Calculated properties

formula, space group, theory, remark, highest zone-center phonon frequency [cm⁻¹]
AlGaIn₂O₆, #8, SevenNet-0 (machine-learned potential), without LO-TO splitting, 720